Simulation summary

When CuP2O6 (C2/c) is calculated with r2SCAN shifted to the HSE06 gap, the n (λ = 589 nm, E at 16° to c) is 1.63, the refractive index n along [010] at λ = 589 nm is 1.66 and the index of refraction at 589 nm along a principal axis tilted 37° from a is 1.70. When calcium metavanadate (C2/m) is calculated with r2SCAN shifted to the HSE06 gap, the refractive index n along [010] at λ = 589 nm is 2.00, the nc(589 nm) is 2.02 and the refractive index along a* (λ = 589 nm) is 2.12. We ran r2SCAN shifted to the HSE06 gap on Pb4Eu3BiO14 (R-3m) and found that its refractive index perpendicular to the c axis at 589 nm is 2.29 and its nc(589 nm) is 2.32. When Ti2CrAg2S6 (C2/m) is calculated with r2SCAN shifted to the HSE06 gap, the n (λ = 589 nm, E at 18° to c) is 3.25, the refractive index n along [010] at λ = 589 nm is 3.96 and the index of refraction at 589 nm along a principal axis tilted 18° from a is 3.89. We ran r2SCAN+rVV10 shifted to the HSE06 gap on C8H12N2S2Zn2 (Cmc21) and found that its refractive index n along [100] at λ = 589 nm is 2.03, its refractive index n along [010] at λ = 589 nm is 1.89 and its nc(589 nm) is 2.04. When K2FeCl4 (P21) is calculated with r2SCAN+U+rVV10 shifted to the HSE06 gap, the refractive index n along [010] at λ = 589 nm is 1.64, the nc(589 nm) is 1.66 and the refractive index along a* (λ = 589 nm) is 1.66. When HfCu2SeS2 (C2/m) is calculated with r2SCAN shifted to the HSE06 gap, the refractive index n along [010] at λ = 589 nm is 3.20, the index of refraction at 589 nm along a principal axis tilted 20° from a is 3.20 and the n (λ = 589 nm, E at 27° to c) is 3.49. When Ni2CaO4 (P-1) is calculated with r2SCAN+U shifted to the HSE06 gap, the n (λ = 589 nm, E at 50° to c) is 2.08, the n (λ = 589 nm, E at 43° to c) is 2.46 and the refractive index at 589 nm for light polarized at 36° to b is 2.61. When Na2PbF6 (P-31m) is calculated with r2SCAN shifted to the HSE06 gap, the refractive index perpendicular to the c axis at 589 nm is 1.49 and the nc(589 nm) is 1.48. We ran r2SCAN+rVV10 shifted to the HSE06 gap on ErNd2Na3Te6 (C2/m) and found that its refractive index at 589 nm normal to the ab plane is 2.78, its refractive index n along [010] at λ = 589 nm is 3.11 and its refractive index n along [100] at λ = 589 nm is 3.12. We ran r2SCAN shifted to the HSE06 gap on PtY2SrO6 (P21/c) and found that its refractive index at 589 nm normal to the ab plane is 2.11, its refractive index n along [100] at λ = 589 nm is 2.13 and its refractive index n along [010] at λ = 589 nm is 2.14. We ran r2SCAN shifted to the HSE06 gap + SOC on Ba4Bi2S (I4/mmm) and found that its refractive index perpendicular to the c axis at 589 nm is 3.24 and its nc(589 nm) is 3.50. We ran r2SCAN+rVV10 shifted to the HSE06 gap on C20H14F4O4 (P-1) and found that its index of refraction at 589 nm along a principal axis tilted 31° from a is 1.49, its n (λ = 589 nm, E at 39° to c) is 1.82 and its refractive index at 589 nm for light polarized at 26° to b is 2.11. When AgDyRaS3 (C2/m) is calculated with r2SCAN+rVV10 shifted to the HSE06 gap, the principal refractive index at 589 nm (axis close to the bc-plane normal) is 2.54, the n (λ = 589 nm, E at 3° to c) is 2.58 and the refractive index n along [010] at λ = 589 nm is 2.62. We ran r2SCAN+rVV10 shifted to the HSE06 gap on C15H12ClN3O (P-1) and found that its index of refraction at 589 nm along a principal axis tilted 17° from a is 1.55, its n (λ = 589 nm, E at 15° to c) is 2.01 and its refractive index at 589 nm for light polarized at 27° to b is 2.07. When Sr2AcGaO5 (I4/mcm) is calculated with r2SCAN shifted to the HSE06 gap, the refractive index perpendicular to the c axis at 589 nm is 1.95 and the nc(589 nm) is 1.96. When Sr2ScCrO6 (C2/m) is calculated with r2SCAN+U shifted to the HSE06 gap, the n (λ = 589 nm, E at 15° to c) is 2.00, the refractive index n along [010] at λ = 589 nm is 2.04 and the index of refraction at 589 nm along a principal axis tilted 51° from a is 2.57. When calcium orthosilicate (P21/m) is calculated with r2SCAN shifted to the HSE06 gap, the refractive index n along [010] at λ = 589 nm is 1.70, the index of refraction at 589 nm along a principal axis tilted 43° from a is 1.72 and the n (λ = 589 nm, E at 24° to c) is 1.74. In the lab, Ca2SiO4 (α, P63/mmc) shows a refractive index of 1.724 (at 589 nm, in the basal plane). We ran r2SCAN shifted to the HSE06 gap on Pt2Pb4Sb2O13 (Imm2) and found that its refractive index n along [100] at λ = 589 nm is 2.77, its refractive index n along [010] at λ = 589 nm is 2.65 and its nc(589 nm) is 2.70. We ran r2SCAN shifted to the HSE06 gap on TiCr3Na3S8 (R-3m) and found that its refractive index perpendicular to the c axis at 589 nm is 2.84 and its nc(589 nm) is 2.65. When Na4Ge2S5 (P-1) is calculated with r2SCAN shifted to the HSE06 gap, the principal refractive index at 589 nm approximately along b* is 2.18, the index of refraction at 589 nm along a principal axis tilted 9° from a is 2.27 and the n (λ = 589 nm, E at 12° to c) is 2.29. We ran r2SCAN shifted to the HSE06 gap on PtCuLa4Ra2O10 (Cmmm) and found that its refractive index n along [100] at λ = 589 nm is 2.16, its refractive index n along [010] at λ = 589 nm is 2.15 and its nc(589 nm) is 2.19. We ran r2SCAN+rVV10 shifted to the HSE06 gap on C6H11AlCl2O (P-1) and found that its refractive index at 589 nm for light polarized at 49° to b is 1.61, its nc(589 nm) is 1.62 and its index of refraction at 589 nm along a principal axis tilted 41° from a is 1.63. We ran r2SCAN+U shifted to the HSE06 gap on CrTmTeO6 (P-31c) and found that its refractive index perpendicular to the c axis at 589 nm is 2.01 and its nc(589 nm) is 1.91.